Calculated properties

Compound & Space group & Case & experiment & Functional & Remark & Result \\
\hline
Hg$_{3}$As$_{4}$O$_{12}$I$_{2}$ & P-1 & - & - & DFT-HSE06 & - & computed bandgap 1.88 eV \\
Cu$_{2}$AuSbSe$_{4}$ & I-42m & - & - & r2SCAN+rVV10 & - & mean atomic volume 23.6 Å³ per atom \\
ScInSe$_{2}$ & R-3m & - & - & r2SCAN+rVV10 & - & density 5.27 g/cc; energy relative to the most stable decomposition products 36 meV per atom; E$_{coh}$ per atom 4.43 eV/atom \\
Mg$_{3}$RuIr$_{6}$ZnP$_{6}$ & R-3m & - & - & DFT-PBEsol & - & bulk modulus K 202 GPa \\
NiZr$_{2}$Te$_{4}$ & C2/m & - & - & DFT-r2SCAN & - & magnetization M 0.00 Bohr magnetons per atom \\
BAs3N & P1 & - & - & DFT-HSE06 & - & computed bandgap 2.03 eV \\
BaSb$_{2}$Te$_{4}$ & P6$_{3}$mc & - & - & r2SCAN+rVV10 & - & magnetization M 0.00 Bohr magnetons per atom \\
Zr$_{2}$Al$_{3}$C$_{4}$ & P6$_{3}$/mmc & - & - & DFT-r2SCAN & - & magnetization M 0.00 Bohr magnetons per atom \\
AuZn$_{16}$Ge$_{8}$Si$_{8}$As$_{31}$ & P1 & - & - & r2SCANh & - & formation energy per atom -0.25 eV/atom \\
CuIn$_{3}$Se$_{5}$ & Pm & - & - & r2SCAN+rVV10 & - & bulk modulus K 41 GPa \\
(0 0 1) Na$_{17}$BaMg$_{18}$RhBi$_{17}$ surface & Cm & - & - & DFT-r2SCAN & on the Na8Ba side of (001), C next to Ba, Na and Rh, H to Mg and Rh & r2SCAN energy of CH$_{4}$ fragments coadsorbed on neighboring sites -0.37 eV \\
(1 -1 1) Ca$_{3}$Al$_{2}$Te$_{2}$O$_{12}$ surface & P1 & - & - & DFT-r2SCAN & may be polar & surface formation energy 1.51 J/m2 \\
ZnNiO2 & R-3m & - & - & DFT-HSE06 & - & computed minimum direct band gap 3.35 eV; density 6.87 g/cc; energy relative to the most stable decomposition products 77 meV per atom \\
(1 1 0) Pb$_{2}$TiO$_{4}$ surface & P4$_{2}$/mbc & - & - & DFT-r2SCAN & - & surface formation energy 0.38 J/m2 \\
GdYSiO$_{5}$ & P2$_{1}$/c & - & - & a calculation of Ce³⁺'s light (r2SCAN+U ΔSCF and a learned potential's force constants) & - & linewidth of each of the two Ce(III) emission sub-bands at 300 K 370 meV \\
CsMn$_{2}$NbWSi$_{8}$O$_{24}$ & P2 & - & - & DFT-r2SCAN & the magnetic order is undecided & magnetization M 0.00 Bohr magnetons per atom \\
Na$_{2}$TcN & Immm & - & - & DFT-r2SCAN & - & magnetization M 0.00 Bohr magnetons per atom \\
(2 1 1) CaTa$_{2}$O$_{6}$ surface & Pbcn & - & - & DFT-r2SCAN & - & surface formation energy 1.10 J/m2 \\
(1 1 0) Cu$_{2}$Ti$_{4}$O$_{9}$ surface & C2/m & on: cation & - & r2SCAN+U & - & E$_{ads}$(CO) on a metal or metalloid ion -0.73 eV; E$_{ads}$(H$_{2}$O) on a metal or metalloid ion -0.94 eV; cation-site adsorption energy of CO relative to that of H$_{2}$O 0.21 eV \\
Tl(IO$_{3}$)(SeO$_{4}$) & P1 & - & - & r2SCAN+rVV10 & - & bulk modulus K 34 GPa \\
(1 0 2) Ti$_{6}$IrSnO surface & Pmn2$_{1}$ & - & - & DFT-PBEsol & - & surface formation energy 2.06 J/m2 \\
Gd$_{2}$UO$_{6}$ & P-3m1 & - & - & DFT-r2SCAN & - & magnetization M 0.00 Bohr magnetons per atom \\
alpha-SnS & Pnma & start: r²SCAN & smallest direct gap = 1.3 eV (orthorhombic) & G₀W₀@r2SCAN & - & smallest direct energy gap from single-shot GW with r²SCAN orbitals and eigenvalues 1.69 eV; energy of the minimum direct gap above E$_{g}$ in r²SCAN-based G₀W₀ 0.31 eV \\
TiP-type ZrAs & P63/mmc & (10-12) surface & - & DFT-r2SCAN & - & surface formation energy 1.42 J/m2 \\
PdPtSe$_{2}$ & P4$_{2}$/m & - & - & DFT-r2SCAN & - & density 9.52 g/cc; energy relative to the most stable decomposition products 5 meV per atom; E$_{coh}$ per atom 4.10 eV/atom \\
BiMg$_{4}$Al$_{5}$Te$_{10}$ & P1 & bromine-for-tellurium substitution ($\mathrm{Br_{Te}}$) & - & the study of a defect in HSE06 (with r2SCAN+rVV10's lattice and size correction) & - & E$_{C}$ − E$_{D}$ for Br (HSE06) 0.80 eV; acceptor transition level of the defect above the valence band maximum (HSE06) 1.75 eV; HSE06-calculated depth ΔE of the deepest defect level from the closer of E$_{c}$ and E$_{v}$ 0.80 eV \\
SbO(AsO4) & P212121 & - & - & DFT-r2SCAN & - & separation ΔE between the top valence band and the next lower band at the hole band edge 0.00 eV; minimum VB1–VB2 splitting over states near the VBM 0.00 eV; depth of the highest opposite-spin valence state below the valence band maximum 0.00 eV \\
Si6B15N14 & P-3 & - & - & DFT-HSE06 & - & computed bandgap 0.73 eV \\
W3MoN6 & P21 & - & - & DFT-r2SCAN & - & maximum local moment m$_{max}$ 0.86 μB; saturation magnetic polarisation J$_{s}$ 0.00 T; absolute value of the spin polarization at E$_{F}$ 0.00 %; energy of the lowest non-ferromagnetic order relative to the ferromagnetic state -27 meV per magnetic atom \\
Tm$_{3}$Pt$_{2}$Ga$_{9}$ & Immm & - & - & DFT-r2SCAN & 4f moments left out & magnetization M 0.00 Bohr magnetons per atom \\
OsSi$_{22}$O$_{44}$(PO$_{4}$) & C2 & - & - & DFT-r2SCAN & the magnetic order is undecided & magnetization M 0.04 Bohr magnetons per atom \\
Ti3Re2C4 & R-3m & - & - & DFT-r2SCAN & - & mean atomic volume 10.7 Å³ per atom \\